crystal	space group	system	theory	remark	formation energy from the elements [eV atom⁻¹]	expt.
monoclinic aluminum tantalum oxide (AlTaO4)	C2/c, No. 15	-	MACE-MPA-0 (machine-learned potential)	doubtful	-3.0	-
trigonal As3 B2 Ga1	P3m1, No. 156	-	r²SCAN	-	0.0	-
cubic magnesium zinc gallium oxide (MgZnGa4O8)	F-43m, No. 216	-	SevenNet-0+D3(BJ) (machine-learned potential)	-	-2.1	-
tetragonal Fe5Co2Ni3 intermetallic	P4/mmm, No. 123	-	PBE	-	0.0	-
rhombohedral Ru2CoNiAl4 intermetallic	R-3m, No. 166	-	PBE	doubtful: it includes the strain energy of another functional's geometry	-0.7	-
CuGaSe2	I41/amd	-	r²SCAN	doubtful: it includes the strain energy of another functional's geometry	-0.3	CuGaSe2 (I-42d): formation enthalpy = -316.6 kJ/mol
tetragonal Br1 I1 Li2	P4/mmm, No. 123	-	PET-OMat-S (machine-learned potential)	-	-1.5	-
rhombohedral S3 Se1 Zr2	R3m, No. 160	-	PBE+D3(BJ)	-	-1.4	-
GaB6As5Sb2	R3m	-	PBEsol	-	0.2	-
Li3Cu3PAs	P3m1	-	PBEsol	-	-0.4	-
monoclinic TiTaAl2 intermetallic	P2/m, No. 10	-	LDA	-	-0.1	-
CuCr2S4	P2/m	-	PBE	-	-0.5	-
tetragonal strontium aluminum titanium oxide (SrAl2TiO6)	P4/mmm, No. 123	-	PBE	doubtful: it includes the strain energy of another functional's geometry	-2.7	-
orthorhombic Sc2ZrNbAg4 intermetallic	Pmm2, No. 25	-	LDA	-	-0.1	-
hexagonal hafnium nitride (HfN)	P63/mmc, No. 194	relaxed from the NiAs structure type	PBEsol	-	-1.6	HfN (B1, Fm-3m): formation enthalpy = -88.2 kcal/mol (298 K)
Nb2TaPdSi4	Pm	-	PET-OMat-S (machine-learned potential)	-	-0.4	-
GaScBN3	Amm2	-	LDA	doubtful: it includes the strain energy of another functional's geometry	-0.8	-
Ca2ZrSnO6	Amm2	-	LAK	doubtful: it includes the strain energy of another functional's geometry	-3.0	-
orthorhombic FeNi intermetallic	Pmmn, No. 59	-	SevenNet-l3i5 (machine-learned potential)	doubtful: it relaxed to a cell whose proportions differ from the given one's by over 8%	-0.1	-
orthorhombic Ag2 Mg1 Si1 Te4	Aem2, No. 39	-	SevenNet-0 (machine-learned potential)	-	-0.2	-
orthorhombic neodymium gadolinium aluminum oxide (NdGd2AlO6)	Cmc21, No. 36	-	PBE+U	-	-3.8	-
α-MnTe	-	-	PBE	-	-0.2	formation enthalpy = -26.6 kcal/mol, or -0.577 eV/atom (298 K, calorimetry)
rhombohedral Co2 P2 S3 Se3	R3, No. 146	-	r2SCAN+rVV10	-	-0.3	-
tetragonal Zr2Cd intermetallic	I4/mmm, No. 139	-	TPSS	-	-0.1	-
rhombohedral yttrium scandium aluminum phosphide (YScAl2P4)	R-3m, No. 166	-	PBE	doubtful: it includes the strain energy of another functional's geometry	-0.9	-
rhombohedral TaW intermetallic	R-3m, No. 166	-	PBEsol	-	0.4	-
cubic V2WRe intermetallic	Fm-3m, No. 225	-	PBEsol	-	-0.3	-
cubic LiAg2Bi intermetallic	Fm-3m, No. 225	-	LDA	doubtful: it includes the strain energy of another functional's geometry	-0.1	-
monoclinic chromium manganese sulfide (Cr3MnS4)	P2/m, No. 10	-	r²SCAN	not the ground state; doubtful: it includes the strain energy of another functional's geometry	-0.7	-
Ge2SbAlTe5	P3m1	-	LDA	-	-0.2	-
trigonal Fe3 Ge1 Ir6 Si2	P-3m1, No. 164	-	PBEsol	-	-0.2	-
FeB-type YNi	-	-	PET-OMat-S (machine-learned potential)	-	-0.4	-